We ran MACE-MPA-0 (machine-learned potential) on a neutral Rh-on-Ni antisite in Rh2NiGa3 (P4/mmm) (24-atom cell, from the pure elements) and found that its E_f is -0.6 eV.
We ran r²SCAN on neutral H at an interstitial site (H_i) in RbNaPtF6 (P312, No. 149) (27-atom supercell, referenced to the pure elements) and found that its E_f is 0.1 eV.